Simulation summary

When N2 Nb1 Ta1 (P3m1) is calculated with DFT (PBEsol), the B0 is 353 GPa. When TaNbSn (I4mm) is calculated with PET-MAD-S 1.6 (machine-learned potential), the B0 is 159 GPa. We ran DFT (PBEsol) on Ca6 O8 Ta1 (Fm-3m) and found that its B0 is 109 GPa. We ran HSE06 hybrid DFT on C1 O2 Zr6 (P-31m) and found that its B0 is 171 GPa. We ran PET-MAD-S 1.6+D3(BJ) (machine-learned potential) on Br1 Cl3 Fr3 K1 (Amm2) and found that its B0 is 13 GPa. When Al1 Ga2 Gd3 Ni3 (Amm2) is calculated with SevenNet-0 (machine-learned potential), the B0 is 94 GPa. When Fe3 In1 Ir4 O14 (R-3m) is calculated with PET-OMat-S (machine-learned potential) (remark: not the ground state), the B0 is 60 GPa. When B3 Nb2 V1 Zr1 (Cm) is calculated with DFT (PBEsol), the B0 is 178 GPa. When Hf2SSe3 (Pmn21) is calculated with rVV10, the B0 is 35 GPa. We ran PET-OMat-S (machine-learned potential) on NiAs-type ZrTe (P63/mmc) and found that its B0 is 97 GPa. We ran PET-OMat-S (machine-learned potential) on Fe1 Ta5 (C2/m) and found that its B0 is 193 GPa. We ran SevenNet-l3i5 (machine-learned potential) on BaSrPt2In4 (P-1) and found that its B0 is 39 GPa. When Ag1 Ga1 S2 (P3m1) is calculated with DFT (PBEsol), the B0 is 88 GPa. Measurements on Ag1 Ga1 S2 (chalcopyrite, I-42d) find a bulk modulus of 60 GPa. When Al2 Ga3 N2 P3 (Cm) is calculated with DFT (PBEsol), the B0 is 112 GPa. When Ag3 Cu4 (R-3m) is calculated with MACE-MPA-0 (machine-learned potential), the B0 is 105 GPa. We ran PET-MAD-S 1.6+D3(BJ) (machine-learned potential) on Bi2 Cs1 Na5 (P3m1) and found that its B0 is 14 GPa.